Computed values

TiNb2Cu [P4mm]
functional: DFT-LDA
mean density of states in a window of roughly ±0.2 eV centred on E_F: 0.975 states/eV per atom
average Fermi velocity: 3.289 10⁵ m/s

Mn2VS4 [C2/m]
functional: DFT (PBEsol)
closest atom–atom distance: 2.242 Å